Computed values

crystal  symmetry  functional  bulk modulus B_0 [GPa]
RhPSe  No. 198  PET-OMAD-S (machine-learned potential)  151
AlGa3Sb3P  No. 160  PET-OMat-S (machine-learned potential)  51
Mg2CdZnO4  No. 166  DFT-LDA  179
Ta3Sb2  No. 166  DFT (PBEsol)  142
SrCaNI  No. 164  DFT (PBEsol)  51
Hg3SSeTe  No. 44  PET-OMat-S (machine-learned potential)  40
SnGe4  No. 74  GFN1-xTB (tight binding)  68
Zr5W  C2/m  PET-MAD-S 1.6 (machine-learned potential)  84